Simulation summary

According to hybrid DFT (HSE06), AgAl3In2Se8 in P-4, #81 has an onset of strong absorption (10 per μm) of 3.519 eV, a reflectance at 589 nm of 19.90 %, a refractive index at 589 nm of 2.610, an extinction coefficient at 589 nm of 0.035, a refractive index at 193 nm of 2.431 and an extinction coefficient at 193 nm of 1.624.

According to DFT (PBEsol), Th4N2Sb2SO in C222, #21 has an onset of strong absorption (10 per μm) of 0.868 eV, a reflectance at 589 nm of 41.56 %, a refractive index at 589 nm of 4.139, an extinction coefficient at 589 nm of 1.385, a refractive index at 193 nm of 1.535 and an extinction coefficient at 193 nm of 1.820.

According to DFT (r2SCAN), LaCu2BiO2Se2 in Cmm2, #35 has an onset of strong absorption (10 per μm) of 2.029 eV, a reflectance at 589 nm of 34.39 %, a refractive index at 589 nm of 3.724, an extinction coefficient at 589 nm of 0.621, a refractive index at 193 nm of 2.259 and an extinction coefficient at 193 nm of 2.262.

At the DFT (r2SCAN) level, ZnLuAlSe4 in I-4 (at 4 GPa) shows an onset of strong absorption (10 per μm) of 3.001 eV, a reflectance at 589 nm of 26.99 %, a refractive index at 589 nm of 3.162, an extinction coefficient at 589 nm of 0.000, a refractive index at 193 nm of 2.196 and an extinction coefficient at 193 nm of 2.262.

According to rev-vdW-DF2, Al2SeSCl2 in Pm, #6 (under uniaxial strain of +2.4% in the [010] direction) has an onset of strong absorption (10 per μm) of 4.165 eV, a reflectance at 589 nm of 14.48 %, a refractive index at 589 nm of 2.228, an extinction coefficient at 589 nm of 0.000, a refractive index at 193 nm of 1.885 and an extinction coefficient at 193 nm of 1.492.

According to hybrid DFT (HSE06), tetragonal BaTiO3 has an onset of strong absorption (10 per μm) of 4.395 eV, a reflectance at 589 nm of 14.31 %, a refractive index at 589 nm of 2.217, an extinction coefficient at 589 nm of 0.000, a refractive index at 193 nm of 1.895 and an extinction coefficient at 193 nm of 1.593. In the lab, it shows a refractive index of 2.4 (average).

According to DFT-LDA, SiSe2 in P-3m1, #164 has an onset of strong absorption (10 per μm) of 1.839 eV, a reflectance at 589 nm of 34.04 %, a refractive index at 589 nm of 3.691, an extinction coefficient at 589 nm of 0.615, a refractive index at 193 nm of 1.928 and an extinction coefficient at 193 nm of 2.772.

At the hybrid DFT (HSE06) level, ordered ZnSe0.125Te0.875 in Pmm2, #25 (under +1.2% shear between [100] and [001]) shows an onset of strong absorption (10 per μm) of 3.229 eV, a reflectance at 589 nm of 24.41 %, a refractive index at 589 nm of 2.953 and a refractive index at 193 nm of 1.646.

According to HSE06+D3, Zr2SOH2Br2 in Pm has an onset of strong absorption (10 per μm) of 3.691 eV, a reflectance at 589 nm of 18.07 %, a refractive index at 589 nm of 2.479, an extinction coefficient at 589 nm of 0.000, a refractive index at 193 nm of 2.590 and an extinction coefficient at 193 nm of 1.532.

At the MS2 level, K2SnSeTe in P21/m (remark: doubtful) shows an onset of strong absorption (10 per μm) of 1.443 eV and a reflectance at 589 nm of 18.80 %.

According to hybrid DFT (HSE06), MgZn5S6 in C222, #21 (under uniaxial strain of -3% in the [001] direction) has an onset of strong absorption (10 per μm) of 4.827 eV, a reflectance at 589 nm of 15.58 %, a refractive index at 589 nm of 2.304, an extinction coefficient at 589 nm of 0.000, a refractive index at 193 nm of 3.157 and an extinction coefficient at 193 nm of 0.840.

At the DFT (r2SCAN) level, Ag2AsOF5 in Imm2, #44 ((001) plane strained biaxially by +1%) shows an onset of strong absorption (10 per μm) of 5.706 eV, a reflectance at 589 nm of 5.437 %, a refractive index at 589 nm of 1.607, an extinction coefficient at 589 nm of 0.026, a refractive index at 193 nm of 1.736 and an extinction coefficient at 193 nm of 0.266.

At the DFT (PBEsol) level, chalcopyrite ZnSnP2 in I-42d (+2% biaxial strain in the (001) plane, other dimensions held) shows an onset of strong absorption (10 per μm) of 1.704 eV, a reflectance at 589 nm of 42.80 %, a refractive index at 589 nm of 4.082, an extinction coefficient at 589 nm of 1.649, a refractive index at 193 nm of 1.194 and an extinction coefficient at 193 nm of 2.505.

According to GW (G0W0 from HSE06), BaPb2Te3 in P-3m1 (+1% biaxial strain in the (0001) plane) has an onset of strong absorption (10 per μm) of 2.461 eV, a reflectance at 589 nm of 37.31 %, a refractive index at 589 nm of 4.138, an extinction coefficient at 589 nm of 0.047, a refractive index at 193 nm of 0.830 and an extinction coefficient at 193 nm of 1.337.

According to ωB97X, Zr2SiGeO8 in I-4m2, #119 has an onset of strong absorption (10 per μm) of 12.18 eV, a reflectance at 589 nm of 6.335 %, a refractive index at 589 nm of 1.673, an extinction coefficient at 589 nm of 0.000, a refractive index at 193 nm of 1.752 and an extinction coefficient at 193 nm of 0.000.

According to TPSSh, Ta2O5 in C2/m (at 3 GPa) has an onset of strong absorption (10 per μm) of 4.139 eV, a reflectance at 589 nm of 14.92 %, a refractive index at 589 nm of 2.259, an extinction coefficient at 589 nm of 0.000, a refractive index at 193 nm of 2.168 and an extinction coefficient at 193 nm of 1.130. In the lab, Ta2O5 (phase not stated) at ambient pressure shows a refractive index of 2.24 (single crystal, at 514.5 nm).

At the DFT (r2SCAN) level, chalcopyrite AgGaS2 in I-42d (+2.4% biaxial strain in the (100) plane) shows an onset of strong absorption (10 per μm) of 2.875 eV, a reflectance at 589 nm of 22.05 %, a refractive index at 589 nm of 2.761, an extinction coefficient at 589 nm of 0.151, a refractive index at 193 nm of 2.457 and an extinction coefficient at 193 nm of 1.554. As measured, unstrained AgGaS2 (chalcopyrite, I-42d) has a refractive index of 2.4 (mid-infrared).

At the DFT (PBEsol) level, SrNb2O6 in Pmma, #51 shows an onset of strong absorption (10 per μm) of 3.151 eV, a reflectance at 589 nm of 20.43 %, a refractive index at 589 nm of 2.650, an extinction coefficient at 589 nm of 0.000, a refractive index at 193 nm of 1.543 and an extinction coefficient at 193 nm of 0.991.

According to mBEEF, CoPS in Pmn21, #31 has an onset of strong absorption (10 per μm) of 1.826 eV, a reflectance at 589 nm of 43.45 %, a refractive index at 589 nm of 4.619, an extinction coefficient at 589 nm of 1.047, a refractive index at 193 nm of 2.111 and an extinction coefficient at 193 nm of 2.268.

According to DFT (PBEsol), Ca2ZnWO6 in I4/m, #87 has an onset of strong absorption (10 per μm) of 3.244 eV, a reflectance at 589 nm of 18.60 %, a refractive index at 589 nm of 2.517, an extinction coefficient at 589 nm of 0.000, a refractive index at 193 nm of 2.189 and an extinction coefficient at 193 nm of 0.727.

According to DD-r2SCANH, LiBSe2 in I-42d, #122 has an onset of strong absorption (10 per μm) of 5.028 eV, a reflectance at 589 nm of 17.45 %, a refractive index at 589 nm of 2.435, an extinction coefficient at 589 nm of 0.000, a refractive index at 193 nm of 3.105 and an extinction coefficient at 193 nm of 1.576.

At the revPBE0 level, Cs2H2SSe in P-1, #2 (at 1.5 gigapascals) shows an onset of strong absorption (10 per μm) of 5.789 eV, a reflectance at 589 nm of 8.528 %, a refractive index at 589 nm of 1.825, an extinction coefficient at 589 nm of 0.000, a refractive index at 193 nm of 2.428 and an extinction coefficient at 193 nm of 0.399.

According to hybrid DFT (HSE06), PbHg2S3 in Cc (on the lattice of CdHg2S3) has an onset of strong absorption (10 per μm) of 2.660 eV, a reflectance at 589 nm of 27.25 %, a refractive index at 589 nm of 3.184, an extinction coefficient at 589 nm of 0.003, a refractive index at 193 nm of 1.597 and an extinction coefficient at 193 nm of 2.043.

According to TPSS, Mg2Pb5S5Se2 in Cm, #8 has an onset of strong absorption (10 per μm) of 2.073 eV, a reflectance at 589 nm of 41.84 %, a refractive index at 589 nm of 4.600, an extinction coefficient at 589 nm of 0.528, a refractive index at 193 nm of 1.339 and an extinction coefficient at 193 nm of 1.608.